Simulation summary

With SCAN+rVV10, we obtain for Ca2Pd3Si (space group R-3m) a volume of 18 Å³ per atom. Calculations on Y4Ag3AuTe2 (space group Imm2) with HSE06 hybrid DFT yield a calculated band gap of 0.0 eV. With HSE06+D3(BJ), we obtain for CeNI (space group P4/nmm) an elastic constant C13 of 21.97 GPa, an elastic constant C33 of 39.46 GPa, an elastic constant C44 of 22.19 GPa and a Poisson's ratio (Hill average) of 0.204. With MACE-MPA-0+D3(BJ) (machine-learned potential), we obtain for SrRuTeO6 (space group P312) (ε_[0001] = -0.8%, uniaxial) (remark: without LO-TO splitting) a top optical phonon of 603 cm⁻¹. Calculations on w-boron monoarsenide (ε_[0001] = -4.5%, uniaxial) with r2SCAN meta-GGA yield an energy relative to the unstrained cell of 36.96 meV/atom and a uniaxial stress, positive in tension of -19.89 GPa. Calculations on Ba4RhAsCl2 (space group P2/m) with WC yield an energy of formation of -1.5 eV per atom. With r2SCAN+D3(BJ), we obtain for tin(IV) hydride (SnH4) (space group C2/c) (P = 2 GPa) a lowest optical phonon at the zone centre (negative if imaginary) of 45.13 cm⁻¹. With DFT (PBEsol), we obtain for ordered Mg0.8Zn0.2S0.6Se0.4 (space group R3m) (biaxial ε∥ = -1%, (0001) plane) a static permittivity of 7. With HSE06 hybrid DFT, we obtain for ordered Ba0.25Ca0.75Te (space group Cmmm) a calculated smallest direct gap of 2.279 eV. With rVV10, we obtain for ordered SnSSe0.5Te0.5 (space group P3m1) (ε_[1-100] = -0.5%, uniaxial) a volume of 27 Å³ per atom. With HSE06 hybrid DFT, we obtain for LaBiO2S (space group P21/m) a calculated band gap of 3.4 eV. With DD-RSH-CAM+SOC, we obtain for Y2InCu3O6 (space group C2/m) (at 4 GPa) a calculated smallest direct gap of 4.194 eV.